First-principles data

[r²SCAN with independent particles and r²SCANh's gap, at 589 nm] monoclinic WO3 [P21/c], gap: own, wavelength: 589, thickness: 500: refractive index n at 589 nm (below the direct band gap) = 2.39, birefringence at 589 nm (if below the direct band gap) = 0.185
[r²SCAN with independent particles and HSE06's gap, at 589 nm] MgSnP2 [I-42d], gap: HSE06, wavelength: 589, thickness: 500: refractive index n at 589 nm (below the direct band gap) = 3.18, birefringence at 589 nm (if below the direct band gap) = 0.075
[an independent-particle absorption spectrum (r²SCAN, shifted to HSE06's gap)] brownmillerite In2Sr2O5 [Ima2]: refractive index n at 589 nm (below the direct band gap) = 1.96, calculated optical absorption edge minus bandgap = 1.08 eV, birefringence (λ = 589 nm) = 0.041, n at 589 nm = 1.964
[r²SCAN with independent particles and HSE06's gap, at 589 nm] monoclinic MoLu2O6 [C2/c], gap: HSE06, wavelength: 589, thickness: 500: refractive index n at 589 nm (below the direct band gap) = 2.24, birefringence at 589 nm (if below the direct band gap) = 0.127
[r²SCAN with independent particles and HSE06's gap, at 589 nm] monoclinic Sn2La2O7 [P21/c], gap: HSE06, wavelength: 589, thickness: 500: refractive index n at 589 nm (below the direct band gap) = 2.00, birefringence at 589 nm (if below the direct band gap) = 0.043
[r²SCAN with independent particles and HSE06's gap, at 589 nm] orthorhombic Ti2ErNaO6 [Pmn21], gap: HSE06, wavelength: 589, thickness: 500 (remark: 4f levels left out): refractive index n at 589 nm (below the direct band gap) = 2.289, birefringence at 589 nm (if below the direct band gap) = 0.073
[r²SCAN+U with independent particles and HSE06's gap, at 589 nm] trigonal V3K3O8 [P-3m1], gap: HSE06, wavelength: 589, thickness: 500: refractive index n at 589 nm (below the direct band gap) = 2.03, birefringence at 589 nm (if below the direct band gap) = 0.008
[r²SCAN with independent particles and HSE06's gap, at 589 nm] tetragonal BeCu2GeS4 [I-4], gap: HSE06, wavelength: 589, thickness: 500: refractive index n at 589 nm (below the direct band gap) = 2.835, birefringence at 589 nm (if below the direct band gap) = 0.011
[r²SCAN with independent particles and HSE06's gap, at 589 nm] monoclinic Ti6Na2O13 [C2/m], gap: HSE06, wavelength: 589, thickness: 500: refractive index n at 589 nm (below the direct band gap) = 2.17, birefringence at 589 nm (if below the direct band gap) = 0.119
[r²SCAN with independent particles and HSE06's gap, at 589 nm] Mg2CdTe3 [Cc], gap: HSE06, wavelength: 589, thickness: 30: refractive index n at 589 nm (below the direct band gap) = 2.58, birefringence at 589 nm (if below the direct band gap) = 0.011